Formula, Case, Theory, Remark, Result
low-density amorphous InGaZnO₄ (4.75 g/cm³), "O atom (bonded to 2 In and 1 Ga; 3.50 Å from the defect) at an O vacancy holding one H (charge +1; as H on metal; the missing O was bonded to 3 In; nearest metals In at 1.9 Å, In at 2.1 Å, In at 2.1 Å, Zn at 3.2 Å and Zn at 3.4 Å)", HSE06 on r2SCAN geometries, such values missed their lab check; a learned potential made the glass, ¹⁷O quadrupole coupling constant (C_Q) 3.64 MHz
amorphous In-Ga-Zn oxide (In:Ga:Zn = 1:1:2), "O atom (bonded to 2 In, 1 Ga and 1 Zn; 3.36 Å from the defect) at interstitial H (charge +1; as a hydroxyl; nearest metals Zn at 2.5 Å, Zn at 2.6 Å, In at 2.8 Å, Zn at 2.8 Å and Zn at 2.9 Å)", LAK on r2SCAN geometries, such values missed their lab check; a learned potential made the glass, ¹⁷O quadrupole coupling constant (C_Q) 3.00 MHz
amorphous In-Ga-Zn oxide (In:Ga:Zn = 3:1:2), "O atom (bonded to 2 In, 1 Ga and 1 Zn; 2.99 Å from the defect) at an O vacancy holding one H (charge -1; as H on metal; the missing O was bonded to 2 In and 1 Ga; nearest metals In at 2.0 Å, In at 2.3 Å, Ga at 2.4 Å, Ga at 3.0 Å and Zn at 3.5 Å)", r2SCAN, "such values missed their lab check; a learned potential made the glass; metals trap two of the electrons, and in HSE06 such forms are almost never as stable as charge +1", ¹⁷O quadrupole coupling constant (C_Q) 3.35 MHz; η (EFG) 0.57
amorphous Ga-Zn-O with Ga:Zn = 1:2, "O atom (bonded to 2 Ga and 1 Zn; 3.09 Å from the defect) at an O vacancy holding one H (charge -1; as H on metal; the missing O was bonded to 2 Ga and 1 Zn; nearest metals Zn at 1.6 Å, Ga at 1.8 Å, Zn at 3.0 Å, Ga at 3.2 Å and Zn at 3.3 Å)", r2SCAN, "such values missed their lab check; a learned potential made the glass; metals trap two of the electrons, and in HSE06 such forms are almost never as stable as charge +1", ¹⁷O quadrupole coupling constant (C_Q) 4.28 MHz; η (EFG) 0.43